Computed values

| formula | space group | method | result |
|---|---|---|---|
| cubic AgPtCa<sub>6</sub>Sr<sub>2</sub> | Fm-3m | r²SCAN | EFG V<sub>zz</sub> (Ag) 0.00 ×10²¹ V/m² |
| tetragonal Zn<sub>2</sub>AuLa<sub>3</sub> | P4/mmm | r²SCAN | EFG V<sub>zz</sub> (Au) -6.76 ×10²¹ V/m²; EFG asymmetry parameter η at the Au site 0.00; Au quadrupolar coupling constant C<sub>Q</sub> (absolute value) 89.5 MHz; highest pure quadrupole resonance frequency of gold 44.7 MHz |
| orthorhombic Zn<sub>9</sub>Ir<sub>2</sub>La<sub>3</sub> | Immm | r²SCAN | EFG V<sub>zz</sub> (Ir) 25.9 ×10²¹ V/m²; EFG asymmetry parameter η at the Ir site 0.81; Ir quadrupolar coupling constant C<sub>Q</sub> (absolute value) 510 MHz; highest pure quadrupole resonance frequency of iridium 282 MHz |
| orthorhombic Ga<sub>5</sub>Ir<sub>2</sub>Ca | Immm | r²SCAN | EFG V<sub>zz</sub> (Ir) 17.5 ×10²¹ V/m²; EFG asymmetry parameter η at the Ir site 0.82 |